dried amorphous SiO2 substrate with exposed, strained silicon sites and 1.4 × 10¹⁴ free OH groups per cm², C atom (bonded to 3 H and C) of intact adsorbed EtSH, coverage 0.69 per nm² by r²SCAN+rVV10 (remark: one small patch, and a learned potential made the glass; the surface is metastable, as it has a lower form; at best metastable, as a reacted form is lower) -> C–H bond length 1.09 Å, length of the C–C bond 1.51 Å, Δz above the uppermost heavy atom of the adsorbate-free surface -0.1 Å
Mo(110) (clean surface), C atom (in CH3Ga; bonded to 3 H and Ga) of reacted GaMe3 (split into CH3Ga (on Mo) and 2 × CH3 (on Mo)), coverage 0.89 per nm² by r²SCAN+rVV10 (remark: other products may be lower) -> C–H bond length 1.09 Å, C–Ga bond length 1.96 Å, Δz above the uppermost heavy atom of the adsorbate-free surface 4.0 Å
O-precovered Ru(0001) (0.25 ML, hcp sites, 2×2), C atom (bonded to 2 H, C and Al; one of 3 alike) of intact adsorbed AlEt3, coverage 0.99 per nm² by r²SCAN+rVV10 -> C–H bond length 1.10 Å, length of the C–C bond 1.52 Å, C–Al bond length 2.00 Å, Δz above the uppermost heavy atom of the adsorbate-free surface 2.3 Å
Al2O3 (amorphous, 7.2 surface OH per nm²), C atom (in CH3O3S; bonded to 3 H and S) of reacted MeSO3H (split into CH3O3S (on Al) and H (on O)), coverage 0.90 per nm² by r²SCAN+rVV10 (remark: one small patch, and a learned potential made the glass; the surface is metastable, as it has a lower form; other products may be lower) -> C–H bond length 1.09 Å, C–S bond length 1.76 Å, Δz above the uppermost heavy atom of the adsorbate-free surface 2.4 Å
Ir(111) (clean surface), C atom (bonded to 2 H and 2 C) of intact adsorbed CpH, coverage 0.98 per nm² by r²SCAN+rVV10 -> C–H bond length 1.10 Å, shortest C-C bond distance 1.51 Å, maximum C–C bond length 1.53 Å, Δz above the uppermost heavy atom of the adsorbate-free surface 2.8 Å
clean (100) surface of silicon with p(2×2) ordering of buckled dimers, C atom (in C4H10AlO; bonded to 3 H and C; one of 2 alike) of reacted AlMe2(OiPr) (split into C4H10AlO (on Si) and CH3 (on Si)), coverage 0.85 per nm² by r²SCAN+rVV10 (remark: other products may be lower) -> C–H bond length 1.09 Å, length of the C–C bond 1.51 Å, Δz above the uppermost heavy atom of the adsorbate-free surface 2.4 Å
HfO2 (amorphous, 6.7 surface OH per nm²), C atom (bonded to H and 2 N; C-N 1.33 to 1.35 Å) of intact adsorbed 1,2,4-triazole, coverage 0.84 per nm² by r²SCAN+rVV10 (remark: one small patch, and a learned potential made the glass) -> C–H bond length 1.08 Å, Δz above the uppermost heavy atom of the adsorbate-free surface -1.0 Å
β-Si3N4(0001) with 6.0 NH2 and 6.0 NH per nm², C atom (in CH5InN; bonded to 3 H and In) of the adsorbed product of the step N-InMe2* + NH3 → N-InMe(NH2)* + CH4 (earlier: InMe3 binds at N-H and loses Me as CH4), coverage 0.67 per nm² by r²SCAN+rVV10 (remark: the product may have lower forms) -> C–H bond length 1.09 Å, C–In bond length 2.19 Å, Δz above the uppermost heavy atom of the adsorbate-free surface 2.3 Å